First-principles data

Formula & Space group & System & Theory & Remark & Result \\
\hline
Ag7Au3 & C2/m & (001) face, slab thickness = 14.3 Å & HSE & doubtful & density of states within about 0.2 eV of the Fermi level 0.262 states/eV per atom \\
TaVW4 & P4/mmm & (110) surface, 6.7 Å film & HSE12+SOC & - & density of states within about 0.2 eV of the Fermi level 0.546 states/eV per atom \\
ZrTiCrN3 & I4mm & (110) face, slab thickness = 8.7 Å & r2SCAN+rVV10 & - & density of states within about 0.2 eV of the Fermi level 0.270 states/eV per atom; spin polarisation near the Fermi level -29.83 %; largest spin moment on one atom 3.034 μB \\
Pt3Rh & R-3m & (11-20) face, slab thickness = 8.2 Å & vdW-DF-cx & - & density of states within about 0.2 eV of the Fermi level 1.949 states/eV per atom \\
NiPt2Co & P4/mmm & (110) face, slab thickness = 7.5 Å & GGA-PBEsol & - & density of states within about 0.2 eV of the Fermi level 1.322 states/eV per atom; spin polarisation near the Fermi level -47.70 %; largest spin moment on one atom 1.980 μB \\
Cu7Au6 & R-3m & (10-11) face, slab thickness = 8.4 Å & r²SCAN & - & density of states within about 0.2 eV of the Fermi level 0.306 states/eV per atom \\
Cu2AgCo3 & P3m1 & (11-20) face, slab thickness = 3.8 Å & GGA-PBEsol & - & density of states within about 0.2 eV of the Fermi level 0.887 states/eV per atom; largest spin moment on one atom 1.907 μB \\
Ta & P63/mmc & (0001) surface, 13.7 Å film & MS0 & - & density of states within about 0.2 eV of the Fermi level 1.040 states/eV per atom \\